First-principles data

Calculations on Zr at the Au position in L12 AuCu3 (substitution level 1/8) with HSE06 yield a density of states within about 0.4 eV of the Fermi level of 0.276 states/eV per atom. Calculations on ordered Ta0.5Nb0.5C (space group P4/nmm) with HSE06 yield a density of states within about 0.4 eV of the Fermi level of 0.275 states/eV per atom. With LDA, we obtain for Ti3VMn4 (space group P4/mmm) a density of states within about 0.4 eV of the Fermi level of 1.021 states/eV per atom. Calculations on a neutral Cu-on-Ca antisite in Ca2Cu2PAs (space group P-6m2) (24-atom cell) with rev-vdW-DF2 yield a density of states within about 0.4 eV of the Fermi level of 0.143 states/eV per atom. With GAM, we obtain for Ta substituting for Nb in NbCo7 (space group Fm-3m) (1 in 4) a density of states within about 0.4 eV of the Fermi level of 1.067 states/eV per atom, a spin polarisation near the Fermi level of -78.43 %, a net spin moment of the cell of 37.61 μB and a largest spin moment on one atom of 2.041 μB. Calculations on Zn at the Al position in Sr3TiAl2O9 (space group P-3m1) (substitution level 1/6) with r²SCAN yield a density of states within about 0.4 eV of the Fermi level of 0.596 states/eV per atom. With r2SCAN+SOC, we obtain for Hf4ZrTiN6 (space group P3) a density of states within about 0.4 eV of the Fermi level of 0.268 states/eV per atom. Calculations on Bi substituting for Mo (site 2 of 3) in TiMo3S2Se6 (space group P3m1) (1 in 12) with GFN1-xTB (tight binding) (remark: doubtful: it relaxed to a cell whose proportions differ from the given one's by over 8%) yield a density of states within about 0.4 eV of the Fermi level of 0.410 states/eV per atom. With PBEsol, we obtain for Pt substituting for Ru (4-fold site) in MgRu6As4 (space group P-6m2) (1 in 18) a density of states within about 0.4 eV of the Fermi level of 0.585 states/eV per atom. With r²SCAN, we obtain for Hf4FePt (space group P4/mcc) a density of states within about 0.4 eV of the Fermi level of 0.937 states/eV per atom. Calculations on Ca at the Sb position in famatinite-type Cu3SbSe4 (substitution level 1/4) with GAM yield a density of states within about 0.4 eV of the Fermi level of 0.538 states/eV per atom. Calculations on Co3Si2 (space group C2/m) with r2SCAN-L yield a density of states within about 0.4 eV of the Fermi level of 0.468 states/eV per atom.